Simulation summary

Calculations on rhombohedral KIO3 (structure relaxed with r2SCAN+rVV10) with r²SCAN (remark: of the electrons alone, at long wavelengths) yield an optical index n of 1.90 and a birefringence of 0.152. Measurements on KIO3 (monoclinic) find a refractive index of 1.832 (single crystal, at 589 nm, greatest principal value).
Calculations on aragonite CaCO3 (space group Pnma) (on the r2SCAN structure) with r2SCAN with independent particles and r2SCAN's gap, at long wavelengths yield an optical index n of 1.72 and a birefringence of 0.198. When it is measured, the refractive index is 1.63 (aragonite, at 589 nm, average over directions) and the size of the birefringence is 0.155 (aragonite, at 589 nm).
With HSEsol, we obtain for columbite MgNb2O6 (remark: of the electrons alone, at long wavelengths) an optical index n of 2.08 and a birefringence of 0.170.
Calculations on rock-salt AgCl (space group Fm-3m, cubic) with revPBE (remark: of the electrons alone, at long wavelengths) yield an optical index n of 2.16 and a birefringence of 0.000. Experimentally, it has a refractive index of 2.
With r²SCAN, we obtain for spinel ZnGa2O4 (space group Fd-3m) (on the r2SCAN+D4 structure) (remark: of the electrons alone, at long wavelengths) an optical index n of 1.96 and a birefringence of 0.000. Experiment gives it a refractive index of 2.074 (spinel, single crystal, at 300 nm, ellipsometry).
With r2SCAN0, we obtain for kotoite-type Mg3(BO3)2 (remark: of the electrons alone, at long wavelengths) an optical index n of 1.62 and a birefringence of 0.0178. In experiments on it, the refractive index is 1.67 (single crystal, at 589 nm, greatest principal value).
With r2SCAN+D3, we obtain for γ-CuI (remark: of the electrons alone, at long wavelengths) an optical index n of 2.40 and a birefringence of 0.000. When it is measured, the refractive index is 2.35 (marshite, at 589 nm).
With PBE0, we obtain for cubic CeO2 (remark: of the electrons alone, at long wavelengths) an optical index n of 2.38 and a birefringence of 0.000. In the lab, it shows a refractive index of 2.18 (at 550 nm).